DFT results

compound & space group & theory & result \\
\hline
ThOS (thorium oxysulfide) & P4/nmm & SevenNet-l3i5 (machine-learned potential) & Hill shear modulus 55.85 GPa; aggregate Young's modulus Y (VRH) 146.1 GPa; stiffness matrix element C11 217.5 GPa; stiffness matrix element C12 87.96 GPa; stiffness matrix element C13 90.02 GPa; stiffness matrix element C33 177.7 GPa \\
Bi3N5 & Imm2 & PET-OMat-S (machine-learned potential) & Hill shear modulus 27.33 GPa; aggregate Young's modulus Y (VRH) 74.67 GPa; ν$_H$ 0.366; longitudinal wave velocity of the polycrystalline aggregate 3.727 km s⁻¹; polycrystalline transverse sound velocity 1.714 km s⁻¹; Debye temperature derived from elastic moduli 230.4 K \\